Q: What does a fit to the RPA's screening (on r2SCAN's bands) give for SnW<sub>2</sub>O<sub>8</sub> (tin tungsten oxide) (#13)?
A: The range-separation parameter μ is 1.40 Å⁻¹.